Simulation summary

[r2SCAN+rVV10] Br/Si(111), coverage 5.2 Br nm⁻², adsorbed on the clean 2×2 adatom/rest-atom reconstruction, 1.53 nm² cell (remark: a rebuilt layer, which a real surface needn't reach; this method missed its lab check on level shifts): E_VBM − E_vac for the upper half of the slab = -5.63 eV, vacuum-referenced CBM projected on the upper half of the slab = -4.44 eV
[r2SCAN+rVV10] Ge(100)(2×1)-Cl (one Cl atop each dimer atom) with 0.8 F per nm² substituted for Cl, 1.28 nm² cell (remark: this method missed its lab check on level shifts): E_VBM − E_vac for the upper half of the slab = -6.47 eV, vacuum-referenced CBM projected on the upper half of the slab = -5.14 eV